Crystal & System & Method & Remark & Adsorption energy E$_{ads}$ of the reactant (negative = exothermic) [eV] & E(separated products) − E(separated reactants) [eV] & E(adsorbed products before desorption) − E(separated reactants) [eV] & Gaseous product desorption energy [eV] \\
\hline
Si(100)-2×1 slab with one OH on every dimer atom on one side of the row and one H on every dimer atom on the other & reaction O-H* + SiH3(NiPr2) → O-SiH3* + HNiPr2 (first ligand exchange), 1.18 nm² surface cell & rev-vdW-DF2//r2SCAN+rVV10 & not checked against measurements & -0.72 & -0.71 & -1.07 & 0.36 \\